Computed values

With LDA, we obtain for Mo$_2$W$_3$ (Fmmm) (-0.75% [001] uniaxial strain) (remark: doubtful) an energy relative to the unstrained cell of 0.972 meV/atom.
Calculations on Al$_3$Np (Pm-3m) (+4.5% [110] uniaxial strain) with SevenNet-0 (machine-learned potential) (remark: not the ground state) yield an energy relative to the unstrained cell of 6.560 meV/atom and a uniaxial stress, positive in tension of 2.306 GPa.
Calculations on CdCu$_2$GeSe$_2$Te$_2$ (C2) (biaxial ε$_∥$ = -2.4%, (010) plane) with MACE-MPA-0 (machine-learned potential) yield an energy relative to the unstrained cell of 4.642 meV/atom and a mean in-plane stress, positive in tension of -1.174 GPa.
With PET-OMat-S (machine-learned potential), we obtain for Al6Si5 (R-3c) (+2% uniaxial strain along [0001], other dimensions held) an energy relative to the unstrained cell of 3.793 meV/atom and a uniaxial stress, positive in tension of 3.074 GPa.